r²SCAN+rVV10 predicts that adsorbed (CH3)3In on a bare InP(110) surface (adsorbed without dissociation, 0.68/nm²) (remark: partly dissociated, with a bond stretched by over 18%; at best metastable, as a reacted form is lower in r2SCAN+rVV10) has a closest bonding distance of adsorbate In to surface P of 2.61 Å, a closest bonding distance of adsorbate C to surface In of 2.24 Å and a largest In-C bond length change upon adsorption of 0.487 Å.